Computed values

Within r²SCAN, a neutral F monovacancy (V(F)) (site 2 of 2) in orthorhombic RbPd₂F₅ [Imma, orthorhombic] (supercell size: 32 atoms) is found to have a mean outward shift of the defect site's first shell of neighbours of -0.302 Å and a largest shift of a host atom of 1.100 Å.